Calculated properties

Formula	Space group	Functional	Shear elastic modulus [GPa]	Young's modulus [GPa]
CaBe2N2	I4/mcm	r2SCAN+rVV10	73	183
cubic FeGe	-	PBEsol	96	246
Tm3N2S	P-3m1	r²SCAN	110	266
LiSi2P3	Cmc21	r2SCAN+rVV10	39	99
Sr3AsP2	P-62m	r2SCAN+rVV10	28	70
LiTi2O4	C2/m	r²SCAN	68	179
Y2MgSn2	P4/mbm	r²SCAN	46	112
BiSc3Te2	P-3m1	r2SCAN+rVV10	36	92
spinel MgSc2S4	-	r2SCAN+rVV10	29	76
Mn3Fe3Ga2	P-4m2	r²SCAN	42	113
Cu6AlGe	Pmm2	r²SCAN	58	154
Mg2CdTeSe2	Cmc21	r²SCAN	15	42